Simulation summary

[DFT-r2SCAN] Si5C3Ge2 [No. 8]: DOS within ~0.4 eV of E_F = 0.143 states/eV per atom
[DFT-r2SCAN] SrAgNiAs2 [No. 119], (001) biaxial strain, ε_∥ = +2%: DOS within ~0.4 eV of E_F = 0.392 states/eV per atom
[DFT-PBEsol] D0c Pt3Al, neutral missing platinum atom (v_Pt) (site 1 of 2), supercell of 32 atoms: DOS within ~0.4 eV of E_F = 0.544 states/eV per atom
[DFT-PBE] C15 CaNi2 [Fd-3m], Hf substituting for Ca, 1 in 8: DOS within ~0.4 eV of E_F = 0.781 states/eV per atom
[DFT-PBE] ZrMoS3Te [P3m1], Ta substituting for Zr, 1 in 4: DOS within ~0.4 eV of E_F = 0.477 states/eV per atom
[DFT-PBE] NbW2Mo [No. 10], hafnium atom occupying a niobium lattice site (Hf_Nb), doped with 25% hafnium, biaxially strained by +1% in the ordered crystal's own (001) plane: DOS within ~0.4 eV of E_F = 0.486 states/eV per atom
[DFT (LDA)] Ta3NbV2N6 [No. 143]: DOS within ~0.4 eV of E_F = 0.189 states/eV per atom, formation energy referenced to the P-6 phases of TaVN2 and TaNbN2 = 14.73 meV per atom
[BLYP] SnGe6Si [No. 156], neutral germanium self-interstitial (Ge_i), supercell of 32 atoms: DOS within ~0.4 eV of E_F = 0.152 states/eV per atom
[DFT-r2SCAN] Cu2Cd5 [No. 194], neutral missing copper atom (v_Cu) (12-fold site), supercell of 28 atoms: DOS within ~0.4 eV of E_F = 0.265 states/eV per atom
[DFT-PBE] WZrS3Se [No. 156], neutral zirconium antisite on the tungsten site (Zr_W), supercell of 24 atoms (remark: doubtful: the average over energy may be far from the value at the Fermi level itself, and can even change the other way): DOS within ~0.4 eV of E_F = 0.433 states/eV per atom
[DFT-PBEsol] WMo3N4 [P-6m2], Cl substituting for N (next to 6 Mo), 1 in 16: DOS within ~0.4 eV of E_F = 0.437 states/eV per atom
[PW91] Ni3Ag3Al2 [Pmm2], Cd substituting for Al (site 1 of 2), 25% Cd: DOS within ~0.4 eV of E_F = 0.612 states/eV per atom
[PBE+D3(BJ)] NbWSe3Te [P3m1], In substituting for Nb, 1 in 4 (remark: doubtful: the average over energy may be far from the value at the Fermi level itself, and can even change the other way): DOS within ~0.4 eV of E_F = 0.341 states/eV per atom
[DFT-PBEsol] SnSiGe2 [No. 160], neutral germanium antisite on the silicon site (Ge_Si), supercell of 28 atoms: DOS within ~0.4 eV of E_F = 0.070 states/eV per atom
[DFT-PBEsol] PbNbO3 [Pm-3m], Ga substituting for Pb, 1 in 8: DOS within ~0.4 eV of E_F = 0.352 states/eV per atom
[DFT-r2SCAN] Li15Si4 [No. 220], arsenic atom occupying a silicon lattice site (As_Si), 1 out of 8 (remark: doubtful): DOS within ~0.4 eV of E_F = 0.150 states/eV per atom
[rSCAN] NiCuSb2 [No. 164]: DOS within ~0.4 eV of E_F = 0.365 states/eV per atom
[DFT-PBEsol] titanium trialuminide [No. 65], neutral missing titanium atom (v_Ti), supercell of 36 atoms: DOS within ~0.4 eV of E_F = 0.536 states/eV per atom
[DFT-r2SCAN] MoPt2 [No. 71]: DOS within ~0.4 eV of E_F = 0.578 states/eV per atom
[PBE+D3(BJ)] CaHg [Cmmm], neutral Ca vacancy, under +1% of biaxial strain in the (110) plane, 32-atom cell: DOS within ~0.4 eV of E_F = 0.629 states/eV per atom
[DFT-PBEsol] HfCoNiSi2 [No. 119], neutral missing cobalt atom (v_Co), supercell of 25 atoms: DOS within ~0.4 eV of E_F = 0.585 states/eV per atom, total spin magnetic moment of the cell = 0.006 μ_B, maximum local spin moment = 0.001 μ_B
[DFT-PBE] iron [No. 225]: DOS within ~0.4 eV of E_F = 1.595 states/eV per atom, spin polarisation in the vicinity of the Fermi level = 14.36 %, maximum local spin moment = 1.059 μ_B; vs lab value: Fe (γ, Fm-3m): ordered moment = 0.7 μB (for Fe, neutron diffraction)
[WC] IrPdSi2 [Pmn21]: DOS within ~0.4 eV of E_F = 0.191 states/eV per atom
[DFT-PBEsol] Al3GaTe2Se2 [C2]: DOS within ~0.4 eV of E_F = 0.110 states/eV per atom